Calculated properties

fluorine-terminated m-HfO2(-111) with a F surface density of 18.3 nm⁻², ligand transfer F* + HI → I* + HF, which hands I to a top Hf atom (originally bonded to 5 F and 3 O), cell area 1.31 nm²
functional: r2SCAN+rVV10
remark: the starting site has a lower form; the surface is metastable, as it has a lower form
I-Hf separation at the saddle point (bond formed in the reaction): 3.23 Å
H-F separation at the saddle point (bond formed in the reaction): 0.94 Å
interatomic H-I distance in the activated complex (bond cleaved by the reaction): 2.86 Å
interatomic F-Hf distance in the activated complex (bond cleaved by the reaction): 2.28 Å
lower bound on the magnitude of the transition-state imaginary frequency: 321 cm^-1